| Formula | Space group | Functional | Largest squared electromechanical coupling factor for thickness-shear vibration [%] | Maximum e31,f [C/m2] | Maximum energy harvesting figure of merit [GPa] |
|---|---|---|---|---|---|
| orthorhombic Ca2ZnAsP | Cmc21, no. 36 | r²SCAN | 17.0 | 1.33 | 10.8 |
| orthorhombic La3SiO2N3 | Fmm2, no. 42 | r²SCAN | 4.2 | 0.90 | 1.3 |
| tetragonal magnesium gallium tin nitride (MgGa2SnN4) | I-42m, no. 121 | r²SCAN | 2.6 | 0.54 | 3.3 |
| orthorhombic magnesium indium niobium nitride (Mg2InNbN4) | Pmn21, no. 31 | r²SCAN | 9.5 | 1.21 | 12.3 |
| orthorhombic magnesium manganese selenide (Mg3MnSe4) | Pmn21, no. 31 | r2SCAN+rVV10 and HSE06 | 6.0 | 0.42 | 2.6 |
| monoclinic strontium cobalt niobium oxide (Sr3Co2NbO9) | C2, no. 5 | r2SCAN+U and HSE06 | 23.0 | 5.85 | 48.2 |
| tetragonal FeSnSbO6 | P42nm, no. 102 | r2SCAN+U and HSE06 | 0.0 | 0.04 | 0.02 |
| orthorhombic gadolinium tungsten oxide (Gd2WO6) | P212121, no. 19 | r2SCAN and HSE06 | 1.6 | 0.68 | 2.8 |
| monoclinic Ag2HgGeTe2S2 | C2, no. 5 | r2SCAN+rVV10 and r2SCAN | 10.5 | 0.53 | 2.0 |
| tetragonal AlSbO4 | I41md, no. 109 | r²SCAN | 0.0 | 0.05 | 0.04 |
| triclinic lead selenide (Pb2Se5) | P1, no. 1 | r2SCAN+rVV10 and r2SCAN | 9.2 | 1.21 | 3.1 |
| tetragonal intermetallic Zr2FePtBi2 | I-42d, no. 122 | r²SCAN | 7.9 | 1.72 | 9.8 |
| Bi5CuS8 | C2 | r²SCAN | 4.0 | 1.12 | 1.6 |
| tetragonal ordered Sn0.5Ge0.5O2 | I41md, no. 109 | r²SCAN | 0.1 | 0.19 | 0.2 |
| CuBeGaSe3 | Cm | r²SCAN | 0.8 | 0.15 | 0.2 |
| triclinic BaSiB2Se6 | P1, no. 1 | r²SCAN | 6.3 | 0.56 | 3.2 |